| compound | system | functional | remark | result |
|---|---|---|---|---|
| Br-substituted β-Ga<sub>2</sub>O<sub>3</sub> (C2/m, Br on O sites, Br/(Br+O) = 5.56 at.%, 3.2×10²¹ cm⁻³) | periodic array of neutral dopants, site beside 3 Ga (1 of them tetrahedral), at the undoped r2SCAN lattice | DFT-r2SCAN | not checked against measurements; forms that distort the whole host were lower | mean Δa/a<sub>0</sub> (free cell) 2.086 %; lattice strain along a if the cell were freed 2.453 %; lattice strain along b if the cell were freed 1.806 %; lattice strain normal to a and b if the cell were freed 1.999 %; dopant lattice expansion coefficient β = (Δa/a)/N 6.58 Å^3; calculated ΔE<sub>g</sub> from dopant-induced strain only -0.503 eV |
| carbon-doped germanium (Fd-3m) with a substitutional dopant concentration of 6.8×10²⁰ cm⁻³ (1.56 at.%) | periodic array of neutral dopants, at the undoped r2SCAN lattice | DFT-r2SCAN | - | mean Δa/a<sub>0</sub> (free cell) -0.579 %; dopant lattice expansion coefficient β = (Δa/a)/N -8.47 Å^3 |
| F-43m phase of InAs with Mg-for-In substitution at 6.25% of the In positions (doping level 1.1×10²¹ cm⁻³) | periodic array of neutral dopants, at the undoped r2SCAN+rVV10 lattice | DFT-r2SCAN | not checked against measurements | mean Δa/a<sub>0</sub> (free cell) -0.168 %; dopant lattice expansion coefficient β = (Δa/a)/N -1.51 Å^3; calculated ΔE<sub>g</sub> from dopant-induced strain only 0.028 eV |
| 2H-WS2 (P63/mmc) with Br on 1.56% of the S sites (5.7×10²⁰ cm⁻³) | bulk layered crystal, periodic array of neutral dopants, at the undoped r2SCAN+rVV10 lattice | r²SCAN+rVV10 | not checked against measurements; rough, as the carriers share unlike valleys | mean Δa/a<sub>0</sub> (free cell) 0.060 %; (c − c₀)/c₀ expected on cell optimisation 0.145 %; strain normal to the c axis if the cell were allowed to relax 0.017 %; dopant lattice expansion coefficient β = (Δa/a)/N 1.04 Å^3; calculated ΔE<sub>g</sub> from dopant-induced strain only 0.007 eV |